HSE03 run on dinickel boride (Ni2B) (I4/mcm, tetragonal), (001) biaxial strain, ε = -2% finished: D(E) averaged from about 0.2 eV below to about 0.2 eV above EF = 0.380 states/eV per atom, strain-induced change in total energy = 10.91 meV atom⁻¹, average in-plane normal stress (+ tensile, − compressive) = -10.88 GPa
r²SCAN run on TiSi4C5 (Cm, monoclinic) finished: D(E) averaged from about 0.2 eV below to about 0.2 eV above EF = 0.250 states/eV per atom
HSE06 run on HfTi3Al2 (P-3m1, trigonal) finished: D(E) averaged from about 0.2 eV below to about 0.2 eV above EF = 0.710 states/eV per atom
LDA run on inverse Heusler Mn2RuSn (F-43m, cubic), (111) biaxial strain, ε = -1.5% finished: D(E) averaged from about 0.2 eV below to about 0.2 eV above EF = 1.737 states/eV per atom, average vF = 1.315 10⁵ m/s, spin polarization near EF = -15.80 %, maximum site-projected spin moment = 2.983 Bohr magnetons